Computed values

Q: What does PBEsol give for In3N2As [I-4m2]?
A: The elastic Debye temperature is 256.2 K.

Q: What does LDA+SOC give for B2 CoFe [No. 221]?
A: The density of states within about 0.2 eV of the Fermi level is 1.006 states/eV per atom, the largest spin moment on one atom is 2.590 μB and the largest orbital moment on one atom, in size is 0.066 μB.
In experiments on it, the ordered moment is 3 μB (B2, for Fe, ordered alloy, approximate value, polarised neutron diffraction).